Computed values

Q: What does r²SCAN give for W_Ti in intermetallic TiVRu in I4mm (1 in 9)?
A: The substitution energy E_sub is 0.82 eV.